DFT results

| Compound | Space group | System | Theory | Remark | Result |
|---|---|---|---|---|---|
| PbS2 | - | (010) film, about 10 Å thick, with Mn for the outermost Pb | HSE06 | - | ionization potential (IP) 5.09 eV |
| YNbN2 | No. 194 | - | r2SCAN | - | a-axis lattice constant 3.188 Å; unit-cell edge length c 11.06 Å; volumetric mass density 7.156 g/cm³; ⟨dNN⟩ 2.280 Å; shortest nearest-neighbor distance 2.256 Å |
| Pd3CuIn2 | No. 123 | - | PET-OMat-S (machine-learned potential) | without LO-TO splitting | top zone-centre optical mode 181 cm-1 |
| ordered Cd0.5Hg0.5Te | - | Zn replacing Hg (ZnHg) in a sheet, on 1 of 8 sublattice sites | PBEsol | - | ionization potential (IP) 5.45 eV |
| Nb2WAlC2 | No. 186 | neutral W antisite on the Al site (WAl), 48 atoms per supercell | r2SCAN | - | average outward relaxation of the first-neighbor shell around the defect -0.003 Å; maximum host-atom displacement 0.040 Å |
| NbAu2Ag | No. 123 | (110) slab, 4.1-Å-thick slab | LDA | - | vacuum work function 4.69 eV |
| Fe5Co3 | No. 229 | - | r2SCAN | - | magnetic moment 2.38 μ_B/atom |
| Ir2Sn3 | No. 15 | - | r2SCAN | - | shortest nearest-neighbor distance 2.611 Å |
| Hf3ZrRu4 | Pmmm | neutral H interstitial, 32-atom cell | HSE06 | - | mean density of states in a window of roughly ±0.4 eV centred on EF 0.213 states/eV per atom |
| Sc2BiSbTe6 | Pm | - | PET-OMat-S+D3(BJ) (machine-learned potential) | - | formation enthalpy -0.69 eV per atom |
| Sc6MoO12 | No. 148 | Sn replacing Sc (SnSc), on 1 of 18 sublattice sites | DSH | doubtful | theoretical largest spacing between adjacent energy levels near the Fermi level 2.826 eV |
| Hf2VZn | No. 123 | neutral Zn antisite on the Hf site (Zn_Hf), 32 atoms per supercell | PBEsol+DMFT | - | highest long-lived on-site d-electron moment in the paramagnetic (PM) phase 1.557 μ_B; maximum instantaneous local moment of a d shell 2.359 μ_B |